At the r²SCAN level, a Zn atom (bonded to 4 O; 3.77 Å from the defect) at an O vacancy (charge +2; the missing O was bonded to 1 Ga and 3 Zn; nearest metals Ga at 2.3 Å, Zn at 2.6 Å, Zn at 3.1 Å, Zn at 3.5 Å and Ga at 3.6 Å) in low-density a-InGaZnO₄ model with ρ = 5.53 g·cm⁻³ (remark: such values missed their lab check; a learned potential made the glass; the sign means little, as η is near 1) shows a C_Q (e²qQ/h) of ⁶⁷Zn of 23.7 MHz and an electric field gradient asymmetry parameter of 0.93.